When hexagonal NaLiTe (P-62m, #189) is calculated with N12, the reciprocal of the direction-averaged inverse hole effective mass is 0.754 m₀. We ran DFT-PBEsol on cubic HfZrMn4 (F-43m, #216) (+1% uniaxial strain along [110]) and found that its net magnetization is 0.45 μ_B/atom. When orthorhombic Sr2ZnO3 (Immm, #71) is calculated with DFT (r2SCAN) (remark: doubtful), the electron effective mass m* is 0.41 m₀. We ran r²SCAN+D3(BJ) on LaFBrI (R3m) (remark: doubtful) and found that its reciprocal of the direction-averaged inverse hole effective mass is 0.920 m₀.